Relaxed structures from a DFT study of the reaction Se-Se + H2 → Se-H + H-Se of one molecule with one Se-Se bond in amorphous As2Se3

They can include metastable forms, forms that only their symmetry keeps from distorting, and reference structures, such as a clean host or a free molecule. Many lattices were held, and may come from another functional. Learned potentials proposed many of the starting structures, and made any amorphous part.

A cell of the film after the reaction (42 As, 2 H and 63 Se atoms), relaxed in r2SCAN+rVV10:
107
Lattice="14.635 -0.0197 0.0833 -0.0248 14.6683 -0.4297 0.09 -0.4382 14.8518" pbc="T T T"
Se 5.552 12.003 -0.178
As 2.205 4.979 -0.122
As 10.463 9.538 0.104
Se 4.296 6.109 0.39
Se 11.864 11.43 0.526
As 3.317 11.461 0.54
Se 2.372 13.679 0.48
Se 13.658 9.92 0.798
Se 7.531 0.631 1.018
As 9.153 13.582 1.129
As 6.929 10.661 1.307
As 10.369 2.095 1.78
As 10.334 6.62 2.006
Se 12.737 6.491 2.14
Se 12.519 3.115 2.267
Se 6.088 3.523 2.271
Se 0.933 7.952 2.341
Se 0.38 1.105 2.537
Se 10.126 9.015 2.457
Se 8.082 12.203 2.781
As 1.949 14.094 2.802
As 13.303 8.731 2.885
Se 0.503 12.149 2.931
Se 6.783 7.23 3.135
Se 10.571 0.094 3.155
As 7.069 1.512 3.234
Se 5.208 -0.009 3.44
Se 2.801 3.239 3.508
As 2.156 9.318 3.929
As 4.859 4.274 4.226
Se 10.085 5.636 4.191
Se 14.376 4.806 4.583
As 12.642 3.126 4.654
As 7.672 5.573 4.653
As 13.902 0.974 4.755
As 7.506 8.9 4.759
Se 12.336 11.858 4.759
Se 3.049 7.348 5.005
As 0.034 12.094 5.277
As 4.048 0.857 5.365
As 1.639 3.844 5.578
Se 5.604 10.089 5.591
Se 0.621 9.766 5.735
Se 5.623 2.652 5.87
Se 11.121 8.576 6.095
Se 9.258 11.653 6.246
As 9.674 2.437 6.306
Se 0.782 1.734 6.368
Se 4.867 13.721 6.369
Se 8.313 0.397 6.459
Se 7.742 7.209 6.473
As 3.963 8.725 6.766
As 11.454 10.856 6.771
As 11.892 -0.11 7
As 9.643 13.724 7.481
As 12.588 5.498 7.59
Se 8.431 3.995 7.683
As 12.735 7.931 7.76
Se 5.241 7.012 7.905
Se 11.265 2.004 8.039
Se 0.267 5.398 8.246
Se 3.43 13.641 8.223
As 3.757 4.379 8.379
Se 13.254 13.78 8.374
As 6.848 2.394 8.651
Se 5.503 10.927 8.912
As 7.445 9.491 9.192
As 7.179 13.835 9.348
Se 3.301 6.534 9.363
Se 11.543 6.677 9.425
Se 2.38 2.708 9.531
As 0.091 3.414 9.593
Se 5.697 4.192 9.824
As 9.076 11.241 9.92
As 4.952 0.303 10.021
Se 1.728 9.695 10.112
H 9.329 5.277 10.158
As 11.665 13.999 10.21
Se 8.104 1.341 10.425
H 6.593 7.144 10.497
As 12.466 10.498 10.62
As 0.308 7.887 10.971
Se 4.763 11.379 11.086
Se 6.858 8.399 11.236
Se 8.747 4.584 11.329
Se 10.273 9.775 11.362
Se 7.92 12.793 11.385
Se 12.598 1.356 11.584
As 3.454 9.454 11.763
Se 12.849 12.587 11.75
Se 14.609 4.161 11.993
Se 4.283 -0.046 12.29
As 2.144 5.125 12.261
Se 13.402 9.179 12.383
As 4.099 2.335 12.611
As 9.235 6.482 12.728
As 10.642 1.942 12.885
Se 1.431 7.318 13.024
Se 11.521 5.882 13.258
Se 2.26 10.942 13.269
As 5.897 5.164 13.378
Se 6.27 2.804 13.586
Se 11.602 3.751 14.209
Se 8.463 10.117 14.252
Se 2.747 2.201 14.599
Se 7.903 5.721 14.615
Se 11.407 0.54 14.703

A cell of the film after the gas was taken out (42 As and 63 Se atoms), relaxed in r2SCAN+rVV10:
105
Lattice="14.635 -0.0197 0.0833 -0.0248 14.6683 -0.4297 0.09 -0.4382 14.8518" pbc="T T T"
As 1.934 4.793 -0.07
Se 7.413 6.191 -0.129
Se 5.556 11.857 -0.149
As 10.515 9.525 0.136
Se 2.442 13.645 0.525
Se 3.987 5.924 0.564
As 3.313 11.398 0.607
Se 11.891 11.428 0.597
Se 13.706 9.942 0.861
Se 7.507 0.475 1.115
As 6.945 10.526 1.345
As 9.134 13.441 1.311
As 10.366 1.869 1.793
Se 12.669 6.487 1.858
As 10.27 6.606 2.032
Se 12.456 3.054 2.13
Se 6.088 3.447 2.316
Se 0.945 7.876 2.346
Se 0.376 1.085 2.482
Se 10.103 8.996 2.468
As 1.956 14.118 2.827
As 13.301 8.617 2.855
Se 7.978 12.066 2.914
Se 0.543 12.149 2.967
As 7.079 1.456 3.304
Se 6.837 7.195 3.307
Se 10.496 0.006 3.359
Se 2.816 3.181 3.541
Se 5.217 -0.053 3.57
As 2.143 9.258 3.954
As 4.866 4.239 4.255
Se 10.188 5.712 4.266
As 12.588 3.117 4.521
Se 14.326 4.784 4.455
As 13.842 0.956 4.664
As 7.781 5.532 4.771
Se 12.369 11.95 4.828
Se 3.043 7.293 5.037
As 7.574 8.831 4.958
As 0.08 12.082 5.317
As 4.079 0.856 5.487
As 1.558 3.841 5.537
Se 0.58 9.72 5.728
Se 5.634 10.005 5.709
Se 5.661 2.668 5.939
Se 11.04 8.718 6.13
Se 0.676 1.737 6.31
Se 9.272 11.832 6.311
Se 4.897 13.684 6.438
Se 8.358 0.564 6.586
As 9.625 2.665 6.574
Se 7.775 7.095 6.645
As 3.951 8.634 6.831
As 11.451 10.976 6.835
As 11.903 0.045 7.064
As 12.419 5.538 7.531
As 9.686 13.87 7.594
As 12.642 7.963 7.767
Se 5.166 6.904 8.018
Se 8.373 4.085 8.102
Se 11.297 2.124 8.197
Se 0.09 5.332 8.201
Se 3.434 13.517 8.271
Se 13.36 13.891 8.344
As 3.586 4.249 8.45
As 6.765 2.395 8.796
Se 5.569 10.901 8.928
As 7.549 9.536 9.204
Se 3.138 6.451 9.332
Se 11.39 6.697 9.372
As 7.186 13.853 9.426
Se 2.121 2.656 9.611
As 14.487 3.405 9.73
As 9.202 11.291 9.928
Se 5.437 4.039 9.992
As 4.903 0.206 10.099
Se 1.795 9.629 10.179
As 11.792 13.823 10.206
Se 7.98 1.364 10.6
As 12.511 10.326 10.633
As 0.38 7.792 11.021
Se 7.649 6.457 11.05
Se 4.894 11.285 11.155
Se 6.772 8.642 11.281
Se 10.289 9.787 11.43
Se 8.002 12.768 11.417
Se 12.526 1.186 11.697
Se 13.061 12.427 11.678
As 3.485 9.401 11.852
Se 14.374 4.291 12.014
Se 10.12 4.559 11.993
Se 4.208 -0.181 12.348
As 2.004 4.984 12.321
Se 13.421 9.02 12.414
As 3.93 2.198 12.653
As 9.04 6.492 12.985
As 10.533 1.38 13.058
Se 1.513 7.243 13.072
Se 2.26 10.88 13.333
As 5.554 5.076 13.497
Se 6.071 2.738 13.638
Se 11.094 3.567 13.906
Se 8.516 10.12 14.31
Se 2.536 2.027 14.611
Se 11.471 0.135 14.881

A cell of the film with the gas or its products, at a minimum along the reaction's path (42 As, 2 H and 63 Se atoms), relaxed in r2SCAN+rVV10:
107
Lattice="14.9012 -0.2211 -0.0206 -0.2177 14.3998 -0.0265 -0.032 -0.0269 14.0221" pbc="T T T"
Se 4.982 13.286 -0.018
As 11.008 9.715 0.096
Se 1.743 12.167 0.337
As 5.725 6.017 0.418
As 12.364 3.513 0.526
As 4.633 1.297 0.749
As 2.127 4.29 0.95
As 1.109 0.715 1.132
As 9.391 5.29 1.245
Se 1.298 6.545 1.464
Se 6.318 10.648 1.823
Se 13.546 11.964 1.924
Se 0.579 2.944 2.16
Se 8.396 2.347 2.318
Se 4.153 3.839 2.319
Se 9.484 7.478 2.284
As 3.96 10.415 2.363
As 8.673 12.555 2.489
Se 3.433 0.129 2.819
As 7.133 7.433 2.785
Se 10.81 13.77 2.769
As -0.143 10.293 2.894
As 6.674 0.874 3.048
Se 12.65 8.928 3.016
Se 4.052 8.24 3.422
As 10.549 2.64 3.452
As 13.209 6.596 3.463
Se 0.704 6.933 3.711
Se 9.289 10.585 3.792
As 7.061 9.679 3.901
As 3.429 2.184 4.014
Se 14.733 0.182 4.292
Se 7.398 13.478 4.288
Se 3.824 11.468 4.543
Se 13.518 3.518 4.592
Se 10.8 0.616 4.772
As 7.237 5.859 4.77
Se 5.667 1.946 4.958
As 13.189 12.664 4.965
Se 9.97 4.268 5.115
Se 0.135 11.314 5.074
Se 5.006 6.138 5.587
As 4.257 9.338 5.619
Se 12.721 6.754 5.821
As 13.816 1.572 5.988
Se 8.557 7.472 6.062
As 12.127 4.489 6.266
Se 11.831 9.871 6.385
Se 1.996 9.095 6.453
Se 1.153 2.337 6.858
As 4.915 4.142 7.04
Se 2.018 5.472 7.043
As 8.501 0.937 7.149
Se 2.406 13.461 7.068
Se 13.115 13.229 7.329
Se 7.29 3.86 7.43
Se 9.175 13.096 7.546
Se 5.686 11.762 7.602
As 13.405 10.858 7.915
As 7.143 7.911 7.967
Se 10.319 2.233 8.064
As 0.478 4.112 8.325
As 2.252 7.561 8.296
As 10.754 8.93 8.368
Se 8.511 9.827 8.487
As 1.304 0.132 8.787
As 3.946 12.817 8.807
Se -0.058 7.778 8.924
Se 6.987 0.718 9.049
As 7.39 12.784 9.096
Se 4.689 5.086 9.237
Se 3.071 1.602 9.655
Se 11.707 10.689 9.669
As 2.628 10.898 9.669
As 6.978 4.53 9.762
Se 8.088 6.672 9.805
Se 13.209 1.406 10.001
As 10.823 1.003 10.08
Se 1.552 3.245 10.346
Se 0.915 12.459 10.308
As 12.857 3.676 10.815
As 0.471 8.555 11.169
H 13.42 10.348 11.324
As 10.477 3.069 11.489
As 4.043 7.362 11.719
H 14.043 10.595 11.661
Se 4.024 10.878 11.678
As 9.279 12.036 11.745
Se 13.228 7.494 11.816
Se 1.727 6.695 12.042
As 6.409 -0.067 12.084
Se 9.918 8.727 12.191
Se 4.687 5.12 12.342
As 2.981 12.951 12.489
Se 8.069 10.102 12.625
Se 6.277 2.13 12.858
Se 14.053 3.633 12.882
Se 8.347 13.867 13.014
Se 11.128 12.048 13.334
Se 2.569 1.507 13.434
Se 7.832 5.585 13.431
Se 14.145 0.112 13.486
Se 10.898 1.877 13.506
As 14.269 12.163 13.625
Se 11.242 5.511 13.806
Se 4.978 8.241 13.777
Se 13.13 8.531 13.949

A cell of the film with the gas or its products, at a minimum along the reaction's path (42 As, 2 H and 63 Se atoms), relaxed in r2SCAN+rVV10:
107
Lattice="14.9012 -0.2211 -0.0206 -0.2177 14.3998 -0.0265 -0.032 -0.0269 14.0221" pbc="T T T"
As 11.053 9.924 0.169
As 5.723 6.114 0.398
Se 1.637 12.218 0.36
As 12.362 3.608 0.455
As 4.6 1.327 0.73
As 2.146 4.304 0.913
As 1.071 0.768 1.21
As 9.425 5.439 1.207
Se 1.378 6.574 1.412
Se 6.356 10.765 1.757
Se 13.472 11.94 1.904
Se 0.596 3.026 2.189
Se 4.188 3.865 2.272
Se 9.55 7.584 2.295
Se 8.446 2.564 2.401
As 4.013 10.572 2.381
As 8.736 12.713 2.387
Se 10.872 13.923 2.688
Se 3.515 0.169 2.828
As 7.202 7.574 2.809
As 14.731 10.034 2.772
Se 12.681 8.8 2.888
As 6.73 1.035 3.023
As 13.318 6.516 3.408
Se 4.126 8.373 3.386
As 10.641 2.752 3.486
Se 0.805 6.944 3.665
Se 9.393 10.747 3.671
As 7.162 9.856 3.842
As 3.47 2.245 4
Se 7.448 13.6 4.203
Se 14.828 0.162 4.353
Se 3.98 11.588 4.577
Se 10.881 0.684 4.747
Se 13.634 3.523 4.66
As 7.397 6.089 4.844
Se 5.705 2.047 4.958
Se 0.126 11.227 5.008
As 13.237 12.644 4.955
Se 10.097 4.347 5.179
Se 5.135 6.256 5.604
As 4.48 9.434 5.576
Se 12.852 6.778 5.757
As 13.879 1.557 6.03
Se 8.66 7.765 6.119
As 12.257 4.544 6.321
Se 2.246 9.173 6.447
Se 11.855 9.867 6.582
Se 1.219 2.293 6.941
As 8.546 1.002 7.046
As 5.065 4.251 7.047
Se 2.237 5.444 7.014
Se 2.288 13.354 7.131
Se 13.142 13.2 7.33
Se 7.456 3.97 7.421
Se 9.072 13.1 7.45
Se 5.609 11.674 7.752
As 13.588 10.862 7.936
Se 10.41 2.193 8.057
As 7.323 8.09 8.109
As 2.465 7.579 8.233
As 0.662 4.16 8.355
Se 0.11 7.795 8.534
As 10.911 9.006 8.639
As 1.228 0.098 8.838
Se 8.672 9.979 8.761
Se 6.928 0.822 8.863
As 3.814 12.714 8.889
As 7.337 12.9 9.068
Se 4.857 5.163 9.259
Se 3.086 1.459 9.719
As 7.154 4.6 9.749
Se 8.307 6.722 9.827
As 2.474 10.812 9.757
Se 12.128 10.682 9.895
As 10.437 0.972 10.144
Se 1.687 3.214 10.372
Se 0.745 12.364 10.374
Se 12.793 0.625 10.498
As 12.918 3.062 10.695
Se 12.945 6.603 10.67
As 0.023 8.171 10.926
As 10.505 3.167 11.384
As 3.88 7.419 11.732
Se 3.882 10.841 11.749
As 9.232 12.175 11.807
Se 1.564 6.549 11.881
H 12.345 7.095 11.929
As 6.309 0.032 11.994
H 13.003 9.713 12.09
Se 9.873 8.956 12.281
Se 4.625 5.213 12.367
As 2.877 12.959 12.499
Se 6.14 2.222 12.748
Se 7.995 10.283 12.695
Se 14.026 3.531 12.771
Se 8.249 14.062 12.96
Se 7.853 5.801 13.392
Se 2.508 1.512 13.467
Se 10.697 2.131 13.531
Se 13.207 9.149 13.45
Se 10.998 12.265 13.5
Se 14.083 0.238 13.638
As 14.186 12.254 13.602
Se 4.825 8.306 13.786
Se 11.355 5.744 13.893
Se 4.897 13.294 13.926

A cell of the film after the reaction (42 As, 2 H and 63 Se atoms), relaxed in r2SCAN+rVV10:
107
Lattice="14.9012 -0.2211 -0.0206 -0.2177 14.3998 -0.0265 -0.032 -0.0269 14.0221" pbc="T T T"
As 11.055 9.894 0.159
Se 1.619 12.215 0.348
As 12.345 3.67 0.373
As 5.731 6.086 0.401
As 4.581 1.317 0.719
As 2.134 4.303 0.879
As 1.045 0.776 1.181
As 9.465 5.434 1.189
Se 1.377 6.577 1.377
Se 6.349 10.769 1.754
Se 13.459 11.948 1.895
Se 0.561 3.04 2.139
Se 4.161 3.853 2.259
Se 9.553 7.581 2.283
Se 8.404 2.629 2.415
As 4.004 10.582 2.366
As 8.716 12.705 2.369
Se 10.841 13.937 2.657
Se 3.496 0.156 2.799
As 7.207 7.562 2.796
As 14.728 10.052 2.765
Se 12.686 8.803 2.879
As 6.712 1.056 3.005
As 13.327 6.52 3.396
Se 4.115 8.381 3.366
As 10.62 2.778 3.464
Se 0.814 6.944 3.633
Se 9.375 10.752 3.672
As 7.149 9.843 3.834
As 3.432 2.232 3.976
Se 7.424 13.615 4.176
Se 14.816 0.169 4.34
Se 13.634 3.53 4.64
Se 3.958 11.594 4.564
Se 10.856 0.703 4.714
As 7.391 6.082 4.835
Se 5.657 2.035 4.946
As 13.218 12.658 4.945
Se 0.104 11.242 5.003
Se 10.103 4.362 5.178
Se 5.117 6.246 5.562
As 4.431 9.436 5.564
Se 12.881 6.781 5.749
As 13.865 1.567 6.013
Se 8.638 7.769 6.112
As 12.267 4.551 6.309
Se 2.186 9.17 6.412
Se 11.836 9.863 6.596
Se 1.201 2.293 6.939
As 8.518 0.99 7.003
As 5.033 4.253 7.017
Se 2.192 5.457 6.987
Se 2.261 13.356 7.131
Se 13.115 13.211 7.32
Se 7.422 3.956 7.38
Se 9.043 13.089 7.415
Se 5.583 11.642 7.759
As 13.566 10.878 7.938
Se 10.367 2.177 8.062
As 7.315 8.075 8.116
As 2.43 7.59 8.202
As 0.651 4.161 8.352
Se 0.081 7.758 8.601
As 10.914 9.01 8.665
As 1.214 0.104 8.844
Se 6.878 0.809 8.799
Se 8.664 9.96 8.78
As 3.798 12.713 8.883
As 7.315 12.898 9.042
Se 4.843 5.181 9.226
Se 3.083 1.46 9.704
As 7.129 4.58 9.714
Se 8.307 6.686 9.81
As 2.458 10.814 9.75
Se 12.105 10.718 9.898
As 10.292 0.938 10.138
H 13.292 5.837 10.073
Se 1.7 3.227 10.361
Se 0.733 12.371 10.374
Se 12.624 0.484 10.564
As 12.823 2.916 10.646
As 0.137 8.249 10.963
Se 12.952 6.83 11.127
As 10.431 3.136 11.369
As 3.934 7.416 11.723
Se 3.864 10.831 11.742
As 9.221 12.157 11.82
Se 1.621 6.572 11.889
As 6.308 0.02 11.995
H 13.018 9.763 12.093
Se 4.663 5.201 12.345
Se 9.88 8.931 12.265
As 2.862 12.951 12.49
Se 6.148 2.21 12.74
Se 13.982 3.486 12.661
Se 8.001 10.253 12.704
Se 8.239 14.037 12.981
Se 2.493 1.505 13.441
Se 7.858 5.756 13.403
Se 13.224 9.169 13.441
Se 10.653 2.161 13.538
Se 10.989 12.241 13.502
Se 14.061 0.241 13.612
As 14.168 12.254 13.59
Se 11.321 5.79 13.776
Se 4.861 8.289 13.787
Se 4.88 13.287 13.922

A cell of the film with the gas or its products, at a minimum along the reaction's path (42 As, 2 H and 63 Se atoms), relaxed in r2SCAN+rVV10:
107
Lattice="14.635 -0.0197 0.0833 -0.0248 14.6683 -0.4297 0.09 -0.4382 14.8518" pbc="T T T"
As 2.058 4.797 -0.104
Se 5.576 12.131 -0.046
As 10.543 9.718 0.095
Se 4.186 5.803 0.483
Se 2.343 13.626 0.515
As 3.362 11.446 0.621
Se 11.962 11.575 0.626
Se 13.749 10.051 0.821
Se 7.651 0.544 1.079
As 7.014 10.741 1.341
As 9.304 13.558 1.3
As 10.422 2.067 1.861
Se 12.769 6.589 1.902
As 10.364 6.727 1.897
Se 12.551 3.16 2.233
Se 6.082 3.369 2.256
Se 1.009 7.985 2.332
Se 10.137 9.095 2.412
Se 0.357 1.096 2.523
As 13.375 8.75 2.837
As 1.962 14.135 2.831
Se 8.137 12.212 2.918
Se 0.579 12.153 3.045
Se 6.832 7.263 3.172
As 7.109 1.424 3.28
Se 10.631 0.158 3.354
Se 5.246 -0.099 3.501
Se 2.837 3.199 3.526
As 2.206 9.301 3.99
Se 10.175 5.716 4.074
As 4.915 4.214 4.209
Se 14.423 4.84 4.52
As 12.667 3.189 4.619
As 7.774 5.555 4.583
As 13.881 1.006 4.742
As 7.583 8.843 4.873
Se 12.421 11.942 4.871
Se 3.084 7.295 5.018
As 4.099 0.825 5.405
As 0.124 12.08 5.396
As 1.657 3.866 5.565
Se 5.666 10.002 5.708
Se 0.636 9.716 5.774
Se 5.683 2.633 5.889
Se 11.118 8.667 6.069
Se 0.77 1.763 6.347
Se 9.306 11.755 6.299
Se 4.903 13.64 6.355
Se 8.374 0.494 6.547
As 9.654 2.593 6.523
Se 7.796 7.065 6.507
As 4.001 8.609 6.827
As 11.483 10.912 6.839
As 11.914 -0.012 7.082
As 12.547 5.5 7.458
As 9.683 13.803 7.577
As 12.644 7.919 7.781
Se 8.376 4.021 8.013
Se 5.25 6.892 7.989
Se 11.3 2.083 8.181
Se 0.192 5.369 8.226
Se 3.44 13.451 8.189
Se 13.323 13.847 8.406
As 3.711 4.262 8.463
As 6.797 2.329 8.749
Se 5.595 10.791 8.956
As 7.588 9.448 9.24
Se 11.334 6.558 9.256
Se 3.265 6.452 9.37
As 7.141 13.74 9.363
Se 2.233 2.638 9.569
As 14.598 3.384 9.675
As 9.203 11.251 9.927
As 4.873 0.137 10.045
Se 5.563 4.015 9.997
Se 1.818 9.619 10.184
As 11.757 13.927 10.269
Se 8.028 1.22 10.494
As 12.531 10.405 10.639
As 0.369 7.809 11.015
Se 7.89 6.451 11.194
Se 4.912 11.219 11.174
Se 6.815 8.551 11.323
H 8.98 3.877 11.422
Se 10.328 9.779 11.43
Se 7.969 12.727 11.386
Se 12.63 1.268 11.724
Se 12.998 12.498 11.74
H 8.386 3.603 11.79
As 3.497 9.353 11.863
Se 14.482 4.209 11.975
Se 4.072 -0.281 12.257
As 2.078 5.004 12.291
Se 13.447 9.082 12.407
As 3.893 2.104 12.61
Se 11.102 5.51 12.64
As 10.631 1.7 13.012
Se 1.471 7.223 13.072
As 9.04 6.708 13.285
Se 2.303 10.86 13.347
As 5.804 4.825 13.477
Se 6.065 2.45 13.615
Se 11.419 3.745 14.109
Se 8.564 10.393 14.3
Se 2.488 2.002 14.562
Se 7.844 5.139 14.716
Se 11.494 0.427 14.852

A cell of the film with the gas or its products, at a minimum along the reaction's path (42 As, 2 H and 63 Se atoms), relaxed in r2SCAN+rVV10:
107
Lattice="14.635 -0.0197 0.0833 -0.0248 14.6683 -0.4297 0.09 -0.4382 14.8518" pbc="T T T"
Se 5.626 11.979 -0.179
As 2.119 4.918 -0.055
As 10.526 9.491 0.15
Se 4.191 6.05 0.526
As 3.402 11.322 0.472
Se 11.966 11.363 0.53
Se 2.398 13.508 0.559
Se 13.769 9.869 0.792
Se 7.712 0.61 1.07
As 6.999 10.651 1.338
As 9.278 13.525 1.286
As 10.702 1.905 1.758
Se 12.709 6.46 1.928
As 10.305 6.634 2.047
Se 12.809 2.98 2.275
Se 6.189 3.519 2.291
Se 0.996 7.819 2.375
Se 10.181 9.026 2.51
Se 0.604 0.94 2.726
As 13.362 8.614 2.835
Se 8.061 12.183 2.887
As 2.081 13.822 2.911
Se 0.508 11.985 3.045
Se 6.896 7.177 3.156
Se 10.667 0.038 3.341
As 7.144 1.496 3.257
Se 5.261 -0.008 3.379
Se 2.832 3.383 3.505
As 2.153 9.211 3.994
As 4.94 4.315 4.219
Se 10.188 5.602 4.214
As 12.782 2.955 4.648
Se 14.346 4.802 4.658
As 7.77 5.525 4.698
As 7.567 8.849 4.806
Se 12.375 11.811 4.879
As 14.199 0.91 4.973
Se 3.121 7.257 5.046
As 4.003 0.865 5.242
As 0.078 11.93 5.401
As 1.721 4.02 5.597
Se 5.633 10.012 5.598
Se 0.59 9.568 5.793
Se 5.543 2.649 5.873
Se 11.096 8.578 6.189
As 9.652 2.465 6.301
Se 9.266 11.664 6.295
Se 4.799 13.744 6.299
Se 8.325 0.4 6.434
Se 0.996 1.913 6.528
Se 7.781 7.155 6.52
As 4.011 8.649 6.807
As 11.442 10.846 6.883
As 11.885 -0.101 6.981
As 12.602 5.453 7.539
As 9.646 13.76 7.496
Se 8.404 3.981 7.726
As 12.612 7.865 7.92
Se 11.272 2.023 8.01
Se 5.271 6.955 8.002
Se 3.373 13.664 8.166
Se 0.251 5.423 8.319
Se 13.273 13.835 8.361
As 3.688 4.312 8.511
As 6.84 2.322 8.593
Se 5.523 11.046 8.809
As 7.514 9.702 9.167
As 7.134 13.788 9.33
Se 11.35 6.43 9.364
Se 3.339 6.501 9.464
Se 2.285 2.756 9.786
As 14.633 3.465 9.797
Se 5.654 4.012 9.877
As 9.205 11.416 9.906
As 4.922 0.294 9.971
Se 1.631 9.671 10.071
As 11.704 13.969 10.219
Se 8.086 1.289 10.381
As 12.493 10.453 10.62
Se 7.549 6.714 10.82
As 0.304 7.842 11.033
Se 4.649 11.454 10.959
Se 6.801 8.907 11.29
Se 10.271 9.833 11.346
Se 9.235 4.139 11.396
Se 7.912 12.816 11.39
Se 12.562 1.364 11.608
As 3.434 9.467 11.636
Se 12.946 12.561 11.713
H 8.048 3.616 12.135
Se 14.463 4.348 12.078
Se 4.273 -0.033 12.254
As 2.078 5.12 12.339
Se 13.368 9.125 12.409
As 9.15 6.307 12.521
As 4.106 2.34 12.624
As 10.721 1.579 13.146
Se 1.52 7.368 13.067
Se 2.32 10.946 13.21
As 5.694 5.162 13.432
Se 6.26 2.827 13.653
Se 11.508 3.621 14.2
Se 8.579 10.164 14.315
H 10.114 4.082 14.385
Se 7.732 5.939 14.466
Se 2.725 2.154 14.591
Se 11.636 0.082 14.827

A cell of the film after the reaction (42 As, 2 H and 63 Se atoms), relaxed in r2SCAN+rVV10:
107
Lattice="14.635 -0.0197 0.0833 -0.0248 14.6683 -0.4297 0.09 -0.4382 14.8518" pbc="T T T"
As 2.022 4.781 -0.083
Se 5.52 12.003 -0.145
Se 11.445 0.369 0.141
As 10.517 9.701 0.055
Se 2.361 13.64 0.433
Se 4.08 5.942 0.472
As 3.291 11.421 0.553
Se 11.974 11.528 0.589
Se 13.741 9.981 0.781
Se 7.61 0.359 1.093
As 6.941 10.621 1.279
As 9.245 13.381 1.457
As 10.387 1.792 1.777
Se 12.761 6.525 1.812
As 10.361 6.628 1.921
Se 12.414 3.119 2.067
Se 6.093 3.365 2.202
Se 1.006 7.929 2.234
Se 10.126 9.024 2.346
Se 0.351 1.119 2.394
As 1.941 14.161 2.739
As 13.373 8.661 2.785
Se 0.56 12.174 2.95
Se 7.924 12.047 2.986
As 7.101 1.405 3.237
Se 6.88 7.233 3.242
Se 5.222 -0.089 3.506
Se 10.514 0.047 3.51
Se 2.838 3.183 3.482
As 2.213 9.277 3.864
As 4.922 4.205 4.156
Se 10.267 5.85 4.199
Se 14.35 4.8 4.418
As 12.585 3.151 4.453
As 13.822 0.976 4.577
As 7.864 5.539 4.639
Se 3.105 7.28 4.884
As 7.635 8.81 4.941
Se 12.458 11.982 4.869
As 0.178 12.074 5.315
As 4.099 0.846 5.417
As 1.573 3.831 5.483
Se 0.648 9.694 5.648
Se 5.684 9.97 5.69
Se 5.701 2.646 5.861
Se 11.122 8.743 6.109
Se 0.682 1.718 6.217
Se 9.351 11.847 6.226
Se 4.89 13.652 6.369
As 9.571 2.672 6.5
Se 8.323 0.557 6.572
Se 7.787 7.016 6.579
As 3.974 8.566 6.731
As 11.506 10.995 6.853
As 11.921 0.081 6.99
As 12.381 5.508 7.52
As 9.713 13.875 7.531
As 12.697 7.93 7.748
Se 5.143 6.791 7.897
Se 11.288 2.169 8.085
Se 8.348 4.074 8.069
Se 3.441 13.477 8.215
Se 14.661 5.167 8.312
Se 13.395 14.015 8.303
As 3.548 4.128 8.429
As 6.75 2.382 8.768
Se 5.539 10.779 8.89
As 7.493 9.378 9.144
Se 3.093 6.37 9.191
Se 11.375 6.715 9.336
As 7.189 13.813 9.337
Se 2.066 2.571 9.646
As 14.426 3.287 9.795
As 9.125 11.166 9.838
As 4.915 0.173 10.033
Se 5.422 4.04 9.96
Se 1.813 9.534 10.116
As 11.774 13.762 10.088
Se 7.993 1.314 10.541
As 12.518 10.344 10.574
Se 7.856 6.334 11.008
As 0.35 7.759 10.981
Se 4.9 11.18 11.126
Se 6.66 8.373 11.156
Se 7.924 12.654 11.307
Se 10.303 9.807 11.411
Se 13.082 12.45 11.602
Se 12.117 1.173 11.67
As 3.463 9.333 11.834
Se 14.335 4.204 12.074
Se 4.289 -0.191 12.31
As 1.964 4.945 12.309
Se 13.465 9.086 12.374
As 3.981 2.191 12.598
H 11.748 7.045 12.843
Se 11.022 5.749 12.907
As 8.967 7.003 13.02
Se 1.453 7.199 13.046
As 10.232 0.627 13.078
Se 2.236 10.845 13.28
As 5.677 5.125 13.412
Se 6.132 2.769 13.554
Se 9.721 2.853 13.833
H 11.146 3.176 14.051
Se 8.555 10.44 14.3
Se 2.628 2.016 14.581
Se 7.626 5.757 14.67
